Ta2AlC (P63/mmc), Co migration by the interstitial mechanism by r2SCAN meta-GGA => magnetic moment of Co at the transition state 0.81 μB, relaxation volume at the saddle point 8.8 Å^3, shortest Co-Al interatomic distance at the saddle point 2.20 angstrom, shortest Co-Ta interatomic distance at the saddle point 2.47 angstrom
Ti2N (dititanium nitride) (P42/mnm), vacancy-mediated Co diffusion, substituting for Ti, as a complex with a vacant Ti site by PBEsol on r2SCAN geometries => magnetic moment of Co in the lowest-energy state 0.0 μB
MoP (P-6m2), Co on P's site by RPBE on r2SCAN geometries => μ(Co) 1.10 μB
W (tungsten) (Pm-3n), vacancy-mediated Co diffusion, substituting for W, as a complex with a vacant W site by RPBE on r2SCAN geometries => magnetic moment of Co in the lowest-energy state 0.65 μB
Ta (P42/mnm), Co on Ta's site, the lowest of the inequivalent sites by optB86b-vdW on r2SCAN geometries => μ(Co) 0.0 μB
NbN (niobium nitride) (P-6m2), vacancy-mediated Co diffusion, substituting for Nb, as a complex with a vacant Nb site by PBEsol on r2SCAN geometries => magnetic moment of Co in the lowest-energy state 0.0 μB
RuAl (ruthenium aluminide) (Pm-3m), Co_Al by RPBE on r2SCAN geometries => μ(Co) 1.60 μB
Ti5Si3 (pentatitanium trisilicide) (P63/mcm), Co_i by r2SCAN meta-GGA => μ(Co) 0.0 μB, Ω_rel 9.7 Å^3, d_min(Co-Ti) 2.14 angstrom